DFT results

otherwise uncovered germanium (001) surface with 2×1 periodicity, reaction SiH2* → SiH* + H* (decomposition of an adsorbed fragment; the group's H moves to a surface Ge atom that is two bonds from its site) bridging the two atoms of one dimer (Ge and Sn), 2.56 nm² slab cell
functional: r²SCAN+rVV10
remark: the surface rearranged as it relaxed
length of the new H-Ge bond in the product: 1.54 Å